Calculated properties

We ran RPBE on LiLaTi2O6 (space group I-42m) (at 4.5 GPa) (remark: doubtful) and found that its average electron effective mass is 0.75 m0.
When W3Ag (space group P2/m, monoclinic) is calculated with PET-OMAD-S (machine-learned potential), the bulk modulus B0 is 254 GPa.